We ran DFT (r2SCAN) on Ga_Ag in CuAl2-type AgIn2 (substitution level 1/8) and found that its average of the 10 shortest interatomic distances from the doping site is 2.953 Å and its ΔV/V (per-atom volumes) is 0.217 %.